Simulation summary

Calculations on BaSrTi2O6 (Fm-3m) with r2SCAN yield an incompressibility of 185 GPa.